gaseous WCl4(OH)⁻, triplet, anion of: tetrachloro(hydroxo)tungsten by ωB97M-V//ωB97X-D3(BJ) (remark: the singlet is spin-contaminated, so the true gap is probably about twice this) → singlet–triplet electronic energy gap (E$_S$ − E$_T$) 0.34 eV
gaseous Nb(O)H2⁺, triplet, rearranged, cation of: dihydridooxoniobium by B2GP-PLYP-D3(BJ)//ωB97X-D3(BJ) (remark: a ground state's spin is unsure) → singlet–triplet electronic energy gap (E$_S$ − E$_T$) 0.14 eV
gaseous Si(NH2)⁻, triplet, anion of: amidosilicon by ωB97M-V//ωB97X-D3(BJ) (remark: the singlet is spin-contaminated, so the true gap may differ much; a ground state's spin is unsure; the ion is at best metastable) → singlet–triplet electronic energy gap (E$_S$ − E$_T$) 0.03 eV
gaseous Ni(NMe2)⁻, triplet, anion of: (dimethylamido)nickel by B2GP-PLYP-D3(BJ)//ωB97X-D3(BJ) (remark: the singlet is spin-contaminated, so the true gap is probably about twice this; a ground state's spin is unsure) → singlet–triplet electronic energy gap (E$_S$ − E$_T$) -0.52 eV
gaseous NbF3, name: niobium trifluoride by B2GP-PLYP-D3(BJ)//ωB97X-D3(BJ) (remark: the singlet is spin-contaminated, so the true gap may differ much; a ground state's spin is unsure) → singlet–triplet electronic energy gap (E$_S$ − E$_T$) 0.13 eV
gaseous TaH2F, name: fluorodihydridotantalum by r²SCAN-D4//ωB97X-D3(BJ) (remark: the singlet is spin-contaminated, so the true gap is probably about twice this) → singlet–triplet electronic energy gap (E$_S$ − E$_T$) 0.13 eV
gaseous TiCp(NH2), name: amido(cyclopentadienyl)titanium by ωB97M-V//ωB97X-D3(BJ) (remark: the singlet is spin-contaminated, so the true gap is probably about twice this) → singlet–triplet electronic energy gap (E$_S$ − E$_T$) 0.30 eV
gaseous MoCl3(OtBu), name: (tert-butoxo)trichloromolybdenum by ωB97M-V//ωB97X-D3(BJ) (remark: the singlet is spin-contaminated, so the true gap is probably about twice this) → singlet–triplet electronic energy gap (E$_S$ − E$_T$) 0.32 eV
gaseous V(SH)3, name: tris(sulfanyl)vanadium by B2GP-PLYP-D3(BJ)//ωB97X-D3(BJ) (remark: the singlet is spin-contaminated, so the true gap is probably about twice this) → singlet–triplet electronic energy gap (E$_S$ − E$_T$) 0.44 eV
gaseous SiEt⁻, triplet, anion of: ethylsilicon by B2GP-PLYP-D3(BJ)//ωB97X-D3(BJ) (remark: the singlet is spin-contaminated, so the true gap is probably about twice this) → singlet–triplet electronic energy gap (E$_S$ − E$_T$) 0.21 eV
gaseous Mo(O)MeCl, name: chloro(methyl)oxomolybdenum by r²SCAN-D4//ωB97X-D3(BJ) (remark: the singlet is spin-contaminated, so the true gap is probably about twice this) → singlet–triplet electronic energy gap (E$_S$ − E$_T$) 0.24 eV
gaseous AuCl2⁺, triplet, cation of: gold dichloride by PBE0-D3(BJ)//ωB97X-D3(BJ) (remark: the singlet is spin-contaminated, so the true gap is probably about twice this; a ground state's spin is unsure) → singlet–triplet electronic energy gap (E$_S$ − E$_T$) 0.14 eV
gaseous PdOCl⁺, triplet, cation of: chlorooxopalladium by r²SCAN-D4//ωB97X-D3(BJ) (remark: the singlet is spin-contaminated, so the true gap may differ much) → singlet–triplet electronic energy gap (E$_S$ − E$_T$) 0.23 eV
gaseous WMe3⁻, triplet, anion of: trimethyltungsten by ωB97M-V//ωB97X-D3(BJ) (remark: the singlet is spin-contaminated, so the true gap is probably about twice this; spin-contaminated) → singlet–triplet electronic energy gap (E$_S$ − E$_T$) 0.41 eV
gaseous InS⁺, triplet, cation of: indium monosulfide by r²SCAN-D4//ωB97X-D3(BJ) (remark: the singlet is spin-contaminated, so the true gap is probably about twice this) → singlet–triplet electronic energy gap (E$_S$ − E$_T$) 0.25 eV
gaseous Mo(OH)3⁺, triplet, cation of: trihydroxomolybdenum by r²SCAN-D4//ωB97X-D3(BJ) (remark: a ground state's spin is unsure) → singlet–triplet electronic energy gap (E$_S$ − E$_T$) 0.28 eV